HSE predicts that the (100) surface of RbKCaH4 (I4mm) (4.4 Å film) has a surface formation energy of 0.25 J/m^2.
BEEF-vdW gives the Ba$_{2}$PtSi (11$\bar{2}$0) surface (R3m) (4.3 Å slab) (remark: doubtful: it includes the strain energy of another functional's geometry) a surface formation energy of 0.51 J/m^2.
DFT-LDA predicts that the CrMo (111) surface (Fd$\bar{3}$m) (13.8 Å slab) (remark: doubtful: it includes the strain energy of another functional's geometry) has a surface formation energy of 3.38 J/m^2.
r²SCAN predicts that the (001) surface of YAl (Cmcm) (4.4 Å film) (remark: doubtful: it includes the strain energy of another functional's geometry) has a surface formation energy of 1.27 J/m^2.
HISS+SOC predicts that the BeSiTe$_{4}$Tl$_{2}$ (100) surface (I$\bar{4}$2m) (12.5 Å slab) (remark: doubtful: it includes the strain energy of another functional's geometry) has a surface formation energy of 0.16 J/m^2.
PBEsol+D3(BJ) predicts that the BaH$_{4}$Mg (110) surface (Cmcm) (3.9 Å slab) (remark: doubtful: it includes the strain energy of another functional's geometry) has a surface formation energy of 0.72 J/m^2.
Stillinger-Weber (force field) gives the Cd$_{2}$HgSe$_{2}$Te (100) surface (Imm2) (11.0 Å slab) a surface formation energy of 0.62 J/m^2.
r²SCAN gives the BaCoO$_{8}$Te$_{2}$ (100) surface (C2/m) (4.2 Å slab) a surface formation energy of 0.72 J/m^2.
HSE03 gives the HSSc (11$\bar{2}$0) surface (P$\bar{6}$m2) (5.2 Å slab) (remark: doubtful: it includes the strain energy of another functional's geometry) a surface formation energy of 1.31 J/m^2.
PET-OMAD-S (machine-learned potential) predicts that the CuSc$_{2}$Y (110) surface (Cmcm) (4.2 Å slab) has a surface formation energy of 1.26 J/m^2.
r²SCAN gives the AgAl$_{2}$PtTi$_{2}$ (11$\bar{2}$0) surface (P$\bar{6}$m2) (4.4 Å slab) a surface formation energy of 1.66 J/m^2.
HSE03 predicts that the OS$_{2}$Y$_{2}$ (001) surface (P2$_{1}$/c) (13.4 Å slab) (remark: doubtful: it includes the strain energy of another functional's geometry) has a surface formation energy of 0.79 J/m^2.
DFT-LDA predicts that the Hf$_{4}$RuZn$_{3}$ (110) surface (P4/mmm) (11.5 Å slab) (remark: doubtful: it includes the strain energy of another functional's geometry) has a surface formation energy of 2.35 J/m^2.
SG4 predicts that the B$_{4}$YZr (11$\bar{2}$0) surface (P6/mmm) (8.0 Å slab) (remark: doubtful: it includes the strain energy of another functional's geometry) has a surface formation energy of 3.16 J/m^2.
r²SCAN+SOC predicts that the SbTeY$_{2}$ (110) surface (P4/mmm) (18.3 Å slab) (remark: doubtful: it includes the strain energy of another functional's geometry) has a surface formation energy of 0.50 J/m^2.
PET-OMat-S (machine-learned potential) predicts that the Cu$_{3}$In (0001) surface (P6$_{3}$/mmc) (10.7 Å slab) has a surface formation energy of 1.05 J/m^2.
TM predicts that the Ca$_{2}$N$_{3}$P (001) surface (Cmce) (16.8 Å slab) (remark: doubtful: it includes the strain energy of another functional's geometry) has a surface formation energy of 1.35 J/m^2.
GGA-PBEsol gives the (100) surface of Ca2Ni2GaC (Immm) (4.0 Å film) a surface formation energy of 1.35 J/m^2.
r²SCAN predicts that the CuInPd$_{2}$ (11$\bar{2}$0) surface (P3m1) (8.7 Å slab) has a surface formation energy of 0.54 J/m^2.
N12 gives the Ir$_{5}$Sc$_{4}$Y (110) surface (P4/mmm) (9.1 Å slab) (remark: doubtful: it includes the strain energy of another functional's geometry) a surface formation energy of 2.03 J/m^2.
SOGGA gives the AlC$_{2}$SbZr$_{4}$ (11$\bar{2}$0) surface (P$\bar{6}$m2) (6.7 Å slab) (remark: doubtful: it includes the strain energy of another functional's geometry) a surface formation energy of 2.08 J/m^2.
r²SCAN+SOC predicts that the CuSiSr$_{2}$ (11$\bar{2}$0) surface (R3m) (10.4 Å slab) (remark: doubtful: it includes the strain energy of another functional's geometry) has a surface formation energy of 0.71 J/m^2.
r²SCAN predicts that the Ru$_{2}$WZn (110) surface (P4/mmm) (4.3 Å slab) has a surface formation energy of 2.43 J/m^2.
r²SCAN gives the In$_{2}$N$_{3}$Sc (010) surface (Immm) (9.3 Å slab) a surface formation energy of 1.02 J/m^2.
GGA-PBEsol predicts that the CuRh$_{5}$ (010) surface (C2/m) (7.5 Å slab) has a surface formation energy of 2.63 J/m^2.
r²SCAN predicts that the (10-11) surface of Ti2Se3 (R-3c) (10.3 Å film) has a surface formation energy of 0.80 J/m^2.
r²SCAN+SOC predicts that the As$_{2}$CuLu (100) surface (P4/nmm) (5.7 Å slab) (remark: doubtful: it includes the strain energy of another functional's geometry) has a surface formation energy of 1.34 J/m^2.
SOGGA gives the Cl$_{6}$Mn$_{2}$Pb (10$\bar{1}$1) surface (P$\bar{3}$1m) (12.4 Å slab) (remark: doubtful: it includes the strain energy of another functional's geometry) a surface formation energy of 0.19 J/m^2.
HSE predicts that the Cd$_{4}$HgS$_{3}$Se$_{2}$ (010) surface (Imm2) (10.5 Å slab) has a surface formation energy of 0.32 J/m^2.
HSEsol gives the ClCuI (010) surface (P$\bar{1}$) (11.7 Å slab) (remark: doubtful: it includes the strain energy of another functional's geometry) a surface formation energy of 0.44 J/m^2.
BEEF-vdW predicts that the AlGa$_{2}$LaPt (100) surface (Imm2) (4.3 Å slab) (remark: doubtful: it includes the strain energy of another functional's geometry) has a surface formation energy of 1.23 J/m^2.
HSE gives the (11-20) surface of HfZrB4 (P6/mmm) (4.7 Å film) (remark: doubtful: it includes the strain energy of another functional's geometry) a surface formation energy of 3.71 J/m^2.